Simulation summary

Compound  Space group  System  Functional  Remark  Result
rhombohedral MnBi₂GeS₆  R3  Mg at the Bi position (Mg_Bi) (site 1 of 2), 1/6 substitution  PBEsol+DMFT  not the ground state; doubtful: the result may owe much to the strain of another method's geometry  largest paramagnetic-state d-shell local moment at long times 4.448 μB; largest instantaneous d-shell moment m_inst 4.517 μB
(001)-oriented monoclinic Fe-Pt-Pd compound Fe₄Pt₃Pd₂ surface  C2/m  7.7 Å thick film  MACE-MPA-0 (machine-learned potential)  -  surface energy γ 1.97 J m⁻²
tetragonal Zr-Sc-Sn compound ZrSc₂Sn  P4/mmm  -  PET-MAD-S 1.6 (machine-learned potential)  -  bulk modulus 74 GPa
hexagonal MgY₂N (magnesium yttrium nitride)  P6₃/mmc  Co at the Mg position (Co_Mg), 1/8 substitution  PET-OMat-S (machine-learned potential)  -  energy of substitution 1.58 eV
tetragonal Ti-Ru-Ir-Al compound Ti₂Ru₃IrAl₂  P4/mmm  -  optB86b-vdW  -  electronic DOS in a window of about ±0.4 eV centered on the Fermi energy 0.349 states/eV per atom
monoclinic InGaTe₃ (indium gallium telluride)  P2₁/c  (001) slab, 11.0 Å thick film  HSE06 hybrid DFT  -  surface energy γ 0.26 J m⁻²
orthorhombic Rb₂NiAs₂ (rubidium nickel arsenide)  Cmcm  (100) slab, 13.5 Å thick film  BEEF-vdW  doubtful: it includes the strain energy of another functional's geometry  surface energy γ 0.32 J m⁻²
trigonal RbFeMo₂O₈ (rubidium iron molybdenum oxide)  P3̄  (101̄0) slab, 4.9 Å thick film  AM05  not the ground state  magnetic moment per atom 0.25 μB per atom
orthorhombic Y₂SSe₂  Cmcm  neutral Y vacancy (V_Y) (6-fold site), 30-atom supercell  GGA-PBEsol  doubtful: the cell, or its vacuum, may be too small for this result  calculated largest gap near EF 0.215 eV
tetragonal Sr-Ta-Ir compound SrTaIr  P4/nmm  -  GGA-PBEsol  -  volume per atom 24.8 Å³ per atom
(112̄0)-oriented rhombohedral Y-Ni-Ga-Al compound YNi₄GaAl₂ surface  R3̄m  4.0 Å thick film  HSE06 hybrid DFT  -  electronic DOS in a window of about ±0.2 eV centered on the Fermi energy 0.546 states/eV per atom
tetragonal Zn-Al compound ZnAl₃  P4/mmm  -  GGA-PBEsol  -  calculated VBM–CBM gap 0.00 eV
cubic Rb₂NaTiF₆ (rubidium sodium titanium fluoride)  Fm3̄m  Cl at the F position (Cl_F), 1/24 substitution  r2SCAN meta-GGA  -  near-EF spin polarization 100 %; cell spin magnetic moment 4 μB; maximum atom-resolved spin moment 0.781 μB
rhombohedral KSnF₃ (potassium tin fluoride)  R3̄  -  GGA-PBEsol  -  effective mass of electrons 1.21 mₑ
HfTiN  P3m1  (11-20) surface, 12.4 Å film  r2SCAN+SOC  -  electronic DOS in a window of about ±0.2 eV centered on the Fermi energy 0.668 states/eV per atom
NaAgF2  R-3m  -  r2SCAN meta-GGA  -  volume per atom 15.0 Å³ per atom